Formula  Space group  Functional  Remark  Result
Lu5Pd2In4  #55  DFT (r2SCAN)  -  number of electrons in occupied 5s states per In atom 1.1; occupied In 5s band center relative to the Fermi level -5.97 eV; number of electrons in occupied 5p states per In atom 2.3; occupied In 5p band center relative to the Fermi level -2.50 eV
BaCaBiI  #166  r²SCAN shifted to the HSE06 gap + spin-orbit coupling  -  n∞ 2.48; high-frequency relative permittivity 6.15; index of refraction n for 589 nm light 3.06; long-wavelength refractive-index anisotropy 0.053; refractive-index anisotropy at 589 nm 0.330; photon energy hν at the 1 per micron onset of direct absorption 2.11 eV
Tl3UNp2Te6  #12  r²SCAN+rVV10  -  net magnetization 0.92 μB/atom
Pd5ZnAl4  #123  DFT (r2SCAN)  metallic, and in good metals electrons carry most of the heat  electronic thermal conductivity from the Wiedemann–Franz law at 300 K 82 W m⁻¹ K⁻¹; bulk modulus divided by modulus of rigidity 3.17; longitudinal speed of sound 5.37 km/s; speed of sound (transverse waves) 2.53 km/s; average speed of sound 2.85 km/s; Debye temperature TD 351 K; theoretical minimum κL 0.99 W m⁻¹ K⁻¹